Calculated properties

AlB8Mg2Ti (Pmmm) | r2SCAN | magnetic moment: 0.00 μ_B/atom
HgPtZn (Pmmm) | r2SCAN+rVV10 | magnetic moment: 0.00 μ_B/atom
Ag3NaSc3Se8Y (R-3m) | r2SCAN | magnetic moment: 0.00 μ_B/atom
CuGeNaSnTe3 (P6_3mc) | HSEsol | magnetic moment: 0.00 μ_B/atom
CaCu2O3 (Cmmm) | HSEsol | magnetic moment: 0.00 μ_B/atom
AlNb6Ta (Pm-3) | r2SCAN | magnetic moment: 0.00 μ_B/atom
O30Te9W (R-3) | r2SCAN | magnetic moment: 0.00 μ_B/atom
InOs4Sc3 (Im-3m) | r2SCAN | magnetic moment: 0.17 μ_B/atom
As2BrCa2Pr (P-3m1) | r2SCAN+rVV10 (remark: 4f moments left out) | magnetic moment: 0.00 μ_B/atom
In2Sb4SiZn (I-42m) | HSE06+D3 | magnetic moment: 0.00 μ_B/atom
AsCs2InTe (Ima2) | r2SCAN+rVV10 | magnetic moment: 0.00 μ_B/atom
CN3Zr4 (P3m1) | r2SCAN | magnetic moment: 0.00 μ_B/atom
TiTaWRe (F-43m) | r2SCAN | magnetic moment: 0.00 μ_B/atom
Bi2Ir2O7 (P2_1) | r2SCAN | magnetic moment: 0.00 μ_B/atom
CaO2Ti (P6_3/mmc) | HSE06 | magnetic moment: 0.00 μ_B/atom
AsBiGaKSb2 (Pnma) | r2SCAN+rVV10 | magnetic moment: 0.00 μ_B/atom
RbLuYSbO6 (C2) | r2SCAN0 | magnetic moment: 0.00 μ_B/atom
SrCu2Sn2Te4 (Cm) | r2SCAN+rVV10 | magnetic moment: 0.00 μ_B/atom
NaO2Tl (R-3m) | r2SCAN | magnetic moment: 0.00 μ_B/atom
Au2Hg3Te4 (I-42m) | r2SCAN+rVV10 | magnetic moment: 0.00 μ_B/atom
Ge2Ir4P10Yb (C2/m) | r2SCAN | magnetic moment: 0.00 μ_B/atom
BeSe4Zn3 (I-42m) | r2SCAN+rVV10 | magnetic moment: 0.00 μ_B/atom
Cu3GeMg2 (R-3m) | r2SCAN | magnetic moment: 0.00 μ_B/atom
Ag2Mg2CdTe4 (C2/m) | r2SCAN+rVV10 | magnetic moment: 0.00 μ_B/atom
N2TaTi (P6_3/mmc) | r2SCAN (remark: the magnetic order is undecided) | magnetic moment: 0.11 μ_B/atom
BF7OS (R3m) | r2SCAN+rVV10 | magnetic moment: 0.00 μ_B/atom
CS2Ta2 (R-3m) | LDA | magnetic moment: 0.00 μ_B/atom
C2HfN2Nb2Ta (I4/mmm) | r2SCAN | magnetic moment: 0.00 μ_B/atom
Ca4MgNi (F-43m) | revTPSS | magnetic moment: 0.00 μ_B/atom
GeHg6S4Te4 (F-43m) | r2SCAN+rVV10 | magnetic moment: 0.00 μ_B/atom
KNaO6TaW (R3m) | PBEsol | magnetic moment: 0.00 μ_B/atom
AlBP2 (I-42d) | r2SCAN | magnetic moment: 0.00 μ_B/atom